Q: What does DFT (PBE) give for Cl_B (site 3 of 3) in hP12-tungsten diboride in P6₃/mmc (12.5% Cl substitution)?
A: The average distance from the dopant site to its 3 nearest neighbors is 2.549 angstrom.

Task: estimate the DFT (r2SCAN) result for F_O (site 5 of 8) in NbVMoO₈ in Cm (6.25% F substitution) (remark: doubtful: the result may have an error that comes from the set-up or the analysis).
Answer: average distance from the dopant site to its 3 nearest neighbors 2.256 angstrom

Task: estimate the DFT (PBEsol) result for S substituting for N (site 4 of 8) in SnGeSi4N8 in Pm (12.5% S).
Answer: average distance from the dopant site to its 3 nearest neighbors 2.426 angstrom and change in average atomic volume 13.96 %

Q: What does DFT (PBEsol) give for Ga substituting for Ge (next to 2 Se and 1 Te) in a sheet of Ge4Se3Te (1 in 16)?
A: The average distance from the dopant site to its 3 nearest neighbors is 2.892 angstrom and the change in the in-plane area per atom is -0.638 %.

Task: estimate the DFT (r2SCAN) result for Zr_Hf (3-fold site) in Hf₈C₅ in R-3m (12.5% Zr substitution) (remark: doubtful).
Answer: average distance from the dopant site to its 3 nearest neighbors 2.298 angstrom

Task: estimate the DFT (PBEsol) result for Ge_B in BaGaBO₃H₂ in P6₃/m (16.7% Ge substitution).
Answer: average distance from the dopant site to its 3 nearest neighbors 1.802 angstrom and change in average atomic volume 3.882 %

Q: What does DFT (r2SCAN) give for P_S in CsLi₃S₂ in P-3m1 (1 in every 12 substituted)?
A: The average distance from the dopant site to its 3 nearest neighbors is 2.384 angstrom.

Q: What does PBE+D3(BJ) give for P_Te in tantalum(IV) telluride in P6₃/mmc (1 in every 16 substituted)?
A: The average distance from the dopant site to its 3 nearest neighbors is 2.455 angstrom.

Task: estimate the DFT (PBEsol) result for Cl_B in MgBC in P-6m2 (12.5% Cl substitution).
Answer: average distance from the dopant site to its 3 nearest neighbors 1.842 angstrom and change in average atomic volume 44.83 %

Task: estimate the PBE+D3(BJ) result for Cl_Se (site 2 of 8) in InGa₅Al₂Se₈ in P3m1 (12.5% Cl substitution).
Answer: average distance from the dopant site to its 3 nearest neighbors 2.651 angstrom and change in average atomic volume -1.925 %

Task: estimate the DFT (r2SCAN) result for F_O (next to 1 Sc and 2 Ta) in scandium orthotantalate in I-4m2 (25% F substitution).
Answer: average distance from the dopant site to its 3 nearest neighbors 2.164 angstrom and change in average atomic volume 4.711 %

Task: estimate the PBE+D3(BJ) result for Cl substituting for O (next to 3 Pt) in IrPtO4 in P-3m1 (under -1.6% of biaxial strain in the (0001) plane, 25% Cl) (remark: doubtful).
Answer: average distance from the dopant site to its 3 nearest neighbors 2.475 angstrom

Q: What does PBE+D3(BJ) give for I substituting for Te in WSTe in P-6m2 (1 in 8) (remark: doubtful)?
A: The average distance from the dopant site to its 3 nearest neighbors is 2.741 angstrom.

Task: estimate the r2SCAN+D3(BJ) result for Br_Te (site 5 of 6) in InGaTe₂ in P3m1 (16.7% Br substitution).
Answer: average distance from the dopant site to its 3 nearest neighbors 2.968 angstrom and change in average atomic volume -3.098 %

Task: estimate the DFT (PBEsol) result for Sb_As in a sheet of arsenic (1 in every 32 substituted).
Answer: average distance from the dopant site to its 3 nearest neighbors 2.681 angstrom

Q: What does r2SCAN+rVV10 give for Ga_Ge (next to 2 S and 1 Se) in Ge₄S₂SeTe in Pm (25% Ga substitution)?
A: The average distance from the dopant site to its 3 nearest neighbors is 2.508 angstrom and the change in average atomic volume is -2.846 %.

Task: estimate the r2SCAN+D3(BJ) result for P_S (next to 3 W) in TaWS₂Se₂ in P3m1 (25% P substitution).
Answer: average distance from the dopant site to its 3 nearest neighbors 2.295 angstrom and change in average atomic volume -3.317 %